- 2H-GaAs: a fit to the RPA's screening (on r2SCAN's bands) inverse range of the screening 1.20 Å⁻¹
- ScGaO3 (Pna2_1, no. 33): a fit to the RPA's screening (on r2SCAN's bands) inverse range of the screening 1.44 Å⁻¹
- H-LaBO3 (P2_1/m, no. 11): a fit to the RPA's screening (on r2SCAN's bands) inverse range of the screening 1.43 Å⁻¹
- Rb2LiAlF6 (Fm-3m): a fit to the RPA's screening (on r2SCAN's bands) inverse range of the screening 1.49 Å⁻¹
- Si2Se (Cmcm): a fit to the RPA's screening (on r2SCAN's bands) inverse range of the screening 1.19 Å⁻¹
- La3InTe6 (P2_1/m, no. 11): a fit to the RPA's screening (on r2SCAN's bands) inverse range of the screening 1.20 Å⁻¹
- Sr5Nb4O15 (P-3m1, no. 164): a fit to the RPA's screening (on r2SCAN's bands) inverse range of the screening 1.41 Å⁻¹
- MgAl10O16 (R3m, no. 160): a fit to the RPA's screening (on r2SCAN's bands) inverse range of the screening 1.46 Å⁻¹
- SrBi2O4 (C2/m): a fit to the RPA's screening (on r2SCAN's bands) inverse range of the screening 1.29 Å⁻¹
- CaIn2P2 (P6_3/mmc, no. 194): a fit to the RPA's screening (on r2SCAN's bands) inverse range of the screening 1.20 Å⁻¹
- CaCd7Te8 (F-43m, no. 216): a fit to the RPA's screening (on r2SCAN's bands) inverse range of the screening 1.11 Å⁻¹
- Mg3Ta6O11 (P-3m1): a fit to the RPA's screening (on r2SCAN's bands) inverse range of the screening 1.41 Å⁻¹